Within SCAN, MoO2 (Fm-3m) is found to have a net magnetic moment μ of 0.67 μB per atom.

Nb2TiVO8 (Cm) was studied in r2SCAN, where its net magnetic moment μ equals 0.17 μB per atom.